* rutile (TiO<sub>2</sub>), Tc atom occupying a Ti lattice site, charge +1, spin 1, about C2 symmetry, nucleus: O with 1 Tc at 1.85 Å and 2 Ti at 2.08 Å, 1.85 Å from the atom with the most spin: r²SCAN on HSE06 geometries ¹⁷O quadrupole coupling constant 2.33 MHz, N↑ − N↓ in the atom's Voronoi cell 0.060 electrons
* the reaction NHN* → NH* + N* on Pt(111): rev-vdW-DF2 (remark: this method missed its lab check) activation energy (E<sub>a</sub>) relative to the adsorbed reactant state 1.82 eV